Simulation summary

According to DFT (PBEsol), In2Al5As4P3 (R3m) has a K_0 of 72 GPa.
According to DFT (PBEsol), KBaSb (P6_3/mmc) has a K_0 of 24 GPa.
At the DFT (PBEsol) level, Sr2YScPt4Zn2 (C222) shows a K_0 of 89 GPa.
According to DFT (PBEsol), CaCu4P2 (R-3m) has a K_0 of 105 GPa.
According to DFT (PBEsol), ZrNbTiN3 (P-3m1) has a K_0 of 295 GPa.
According to DFT (PBEsol), RaSnCl5F (Cm) has a K_0 of 20 GPa.
According to DFT (PBEsol), NbVW2 (Fm-3m) has a K_0 of 254 GPa.
According to DFT (PBEsol), Hf2CuSn (P4/mmm) has a K_0 of 124 GPa.
According to SevenNet-l3i5+D3(BJ) (machine-learned potential), HgGaAlTeS2Se (P1) has a K_0 of 38 GPa.
According to DFT (PBEsol), BaNiBiO6 (P312) has a K_0 of 87 GPa.
According to DFT (PBEsol), CsKSeF6 (P312) has a K_0 of 16 GPa.
According to PET-OMAD-S (machine-learned potential), CdPt2Si2 (C2/m) has a K_0 of 140 GPa.